{"formula": "BaYZn2Ge2", "sg": "P63/mmc", "xc": "r²SCAN", "reflectance (450 nm) [%]": 37, "reflectance (550 nm) [%]": 45, "reflectance (633 nm) [%]": 52, "reflectance (650 nm) [%]": 53}
{"formula": "Fr2MnI6", "sg": "Fm-3m", "xc": "r2SCAN+U+rVV10", "reflectance (450 nm) [%]": 9, "reflectance (550 nm) [%]": 12, "reflectance (633 nm) [%]": 6, "reflectance (650 nm) [%]": 5}
{"formula": "PtCs4H6", "sg": "Im-3m", "xc": "r2SCAN+rVV10", "reflectance (450 nm) [%]": 4, "reflectance (550 nm) [%]": 1, "reflectance (633 nm) [%]": 18, "reflectance (650 nm) [%]": 20}
{"formula": "Al2Ru3Zr", "sg": "P4/mmm", "xc": "r²SCAN", "reflectance (450 nm) [%]": 48, "reflectance (550 nm) [%]": 41, "reflectance (633 nm) [%]": 40, "reflectance (650 nm) [%]": 39}
{"formula": "RhLi2Si2", "sg": "R-3m", "xc": "r²SCAN", "reflectance (450 nm) [%]": 40, "reflectance (550 nm) [%]": 47, "reflectance (633 nm) [%]": 42, "reflectance (650 nm) [%]": 41}
{"formula": "ZnLa", "sg": "Pnma", "xc": "r²SCAN", "reflectance (450 nm) [%]": 60, "reflectance (550 nm) [%]": 66, "reflectance (633 nm) [%]": 64, "reflectance (650 nm) [%]": 63}
{"formula": "Ir3Pd", "sg": "I4/mmm", "xc": "r²SCAN", "reflectance (450 nm) [%]": 76, "reflectance (550 nm) [%]": 77, "reflectance (633 nm) [%]": 78, "reflectance (650 nm) [%]": 79}
{"formula": "MgLa3N", "sg": "Pm-3m", "xc": "r2SCAN+rVV10", "reflectance (450 nm) [%]": 55, "reflectance (550 nm) [%]": 56, "reflectance (633 nm) [%]": 59, "reflectance (650 nm) [%]": 59}
{"formula": "BiRu2Y5", "sg": "I4/mcm", "xc": "r²SCAN", "reflectance (450 nm) [%]": 49, "reflectance (550 nm) [%]": 51, "reflectance (633 nm) [%]": 53, "reflectance (650 nm) [%]": 53}
{"formula": "Pt4Ba3As4", "sg": "Immm", "xc": "r²SCAN", "reflectance (450 nm) [%]": 33, "reflectance (550 nm) [%]": 44, "reflectance (633 nm) [%]": 48, "reflectance (650 nm) [%]": 49}
{"formula": "Pd3Pt2Zn", "sg": "Cmmm", "xc": "r²SCAN", "reflectance (450 nm) [%]": 65, "reflectance (550 nm) [%]": 69, "reflectance (633 nm) [%]": 73, "reflectance (650 nm) [%]": 74}
{"formula": "NiPdAs", "sg": "Pnma", "xc": "r²SCAN", "reflectance (450 nm) [%]": 53, "reflectance (550 nm) [%]": 60, "reflectance (633 nm) [%]": 61, "reflectance (650 nm) [%]": 61}
{"formula": "ScZr2Ni4Si4", "sg": "Immm", "xc": "r²SCAN", "reflectance (450 nm) [%]": 49, "reflectance (550 nm) [%]": 47, "reflectance (633 nm) [%]": 51, "reflectance (650 nm) [%]": 51}
{"formula": "L21 SnCuRh2", "xc": "r²SCAN", "reflectance (450 nm) [%]": 48, "reflectance (550 nm) [%]": 54, "reflectance (633 nm) [%]": 56, "reflectance (650 nm) [%]": 57}
{"formula": "Y3Rh2Sn7", "sg": "Cmmm", "xc": "r²SCAN", "reflectance (450 nm) [%]": 54, "reflectance (550 nm) [%]": 57, "reflectance (633 nm) [%]": 56, "reflectance (650 nm) [%]": 56}
{"formula": "Bi2Ca4Sb", "sg": "I-42d", "xc": "r2SCAN+rVV10", "reflectance (450 nm) [%]": 41, "reflectance (550 nm) [%]": 35, "reflectance (633 nm) [%]": 28, "reflectance (650 nm) [%]": 26}
{"formula": "Sn6AuSe3S2", "sg": "C2/m", "xc": "r2SCAN+rVV10", "reflectance (450 nm) [%]": 58, "reflectance (550 nm) [%]": 57, "reflectance (633 nm) [%]": 56, "reflectance (650 nm) [%]": 56}
{"formula": "Au2Ca5Ge", "sg": "I4/mcm", "xc": "r²SCAN", "reflectance (450 nm) [%]": 49, "reflectance (550 nm) [%]": 54, "reflectance (633 nm) [%]": 55, "reflectance (650 nm) [%]": 54}
{"formula": "InAgCa6", "sg": "I4/mmm", "xc": "r²SCAN", "reflectance (450 nm) [%]": 43, "reflectance (550 nm) [%]": 68, "reflectance (633 nm) [%]": 77, "reflectance (650 nm) [%]": 78}
{"formula": "Y5Pt2Sb", "sg": "I4/mcm", "xc": "r²SCAN", "reflectance (450 nm) [%]": 36, "reflectance (550 nm) [%]": 44, "reflectance (633 nm) [%]": 52, "reflectance (650 nm) [%]": 53}
{"formula": "AgCu3", "sg": "C2/m", "xc": "r²SCAN", "reflectance (450 nm) [%]": 56, "reflectance (550 nm) [%]": 67, "reflectance (633 nm) [%]": 75, "reflectance (650 nm) [%]": 79}
{"formula": "Sn2Hf", "sg": "Cmcm", "xc": "r²SCAN", "reflectance (450 nm) [%]": 55, "reflectance (550 nm) [%]": 55, "reflectance (633 nm) [%]": 56, "reflectance (650 nm) [%]": 56}
{"formula": "RuNi3Y2Ge4", "sg": "P-4m2", "xc": "r²SCAN", "reflectance (450 nm) [%]": 46, "reflectance (550 nm) [%]": 51, "reflectance (633 nm) [%]": 49, "reflectance (650 nm) [%]": 52}
{"formula": "Mg3NiAl3Ge2", "sg": "P-62m", "xc": "r²SCAN", "reflectance (450 nm) [%]": 58, "reflectance (550 nm) [%]": 62, "reflectance (633 nm) [%]": 65, "reflectance (650 nm) [%]": 65}
{"formula": "RuMoNb", "sg": "P4/nmm", "xc": "r²SCAN", "reflectance (450 nm) [%]": 64, "reflectance (550 nm) [%]": 64, "reflectance (633 nm) [%]": 66, "reflectance (650 nm) [%]": 66}
{"formula": "Ni2NbTeSe", "sg": "Pnma", "xc": "r2SCAN+rVV10", "reflectance (450 nm) [%]": 47, "reflectance (550 nm) [%]": 45, "reflectance (633 nm) [%]": 48, "reflectance (650 nm) [%]": 49}
{"formula": "Zn3Ag4CaSr2", "sg": "P-4m2", "xc": "r²SCAN", "reflectance (450 nm) [%]": 73, "reflectance (550 nm) [%]": 72, "reflectance (633 nm) [%]": 75, "reflectance (650 nm) [%]": 76}
{"formula": "GaAuBa2N", "sg": "P21/m", "xc": "r2SCAN+rVV10", "reflectance (450 nm) [%]": 32, "reflectance (550 nm) [%]": 27, "reflectance (633 nm) [%]": 32, "reflectance (650 nm) [%]": 32}
{"formula": "Ir5Rh4Ni", "sg": "P4/mmm", "xc": "r²SCAN", "reflectance (450 nm) [%]": 77, "reflectance (550 nm) [%]": 79, "reflectance (633 nm) [%]": 78, "reflectance (650 nm) [%]": 79}
{"formula": "Zn2Cu2Pd5", "sg": "Cm", "xc": "r²SCAN", "reflectance (450 nm) [%]": 55, "reflectance (550 nm) [%]": 61, "reflectance (633 nm) [%]": 64, "reflectance (650 nm) [%]": 65}
{"formula": "Sn3Ir9Y3Si2", "sg": "P-62m", "xc": "r²SCAN", "reflectance (450 nm) [%]": 48, "reflectance (550 nm) [%]": 54, "reflectance (633 nm) [%]": 57, "reflectance (650 nm) [%]": 56}
{"formula": "Zn5Ni5La2", "sg": "Pmmm", "xc": "r²SCAN", "reflectance (450 nm) [%]": 55, "reflectance (550 nm) [%]": 57, "reflectance (633 nm) [%]": 60, "reflectance (650 nm) [%]": 60}